Calculated properties

## m-HfO<sub>2</sub>, Nb atom occupying a Hf lattice site adjacent to a C atom occupying an O lattice site, charge +2, spin 1/2, on the O site with 3 Hf at a mean 2.08 Å, about C1 symmetry, nucleus: Hf with 7 O at 2.02 to 2.24 Å, 3.1 Å from the atom with the most spin
PBEsol on HSE06 geometries results
spin density integrated over the atom's Voronoi cell: 0.012 electrons